Calculated properties

HSE06-D3(BJ)//r2SCAN+rVV10 with a CCSD(T) cluster correction predicts that the reaction N-H* + AlMe3 → N-AlMe2* + CH4 (first ligand exchange) on (NH<sub>2</sub> + H)/Si(100)-(2×1) at one pair per dimer with all NH<sub>2</sub> along the same edge of the row (lateral cell size 1.18 nm²) (remark: not checked against measurements) has a pre-reaction adsorption energy (negative = energetically favorable) of -1.43 eV, an E(separated products) − E(separated reactants) of -1.35 eV, an E(adsorbed products before desorption) − E(separated reactants) of -1.55 eV and a volatile by-product desorption energy of 0.19 eV. ωB97M-V//r2SCAN+rVV10 with a CCSD(T) cluster correction gives the reaction O-H* + SiMe3(OMe) → O-SiMe2(OMe)* + CH4 (first ligand exchange) on a-SiO<sub>2</sub> with 4.1 OH/nm² (lateral cell area of 1.45 nm²) (remark: not checked against measurements; one patch of a glass that a learned potential made; the reference surface relaxed to a lower form) a ΔE<sub>ads</sub> before reaction (negative if bound) of -1.05 eV, an energy of reaction between isolated reactants and isolated products of -1.68 eV, an energy of reaction from isolated reactants to adsorbed products, before any product desorbs of -1.96 eV and an energy of desorption of the gaseous product of 0.28 eV.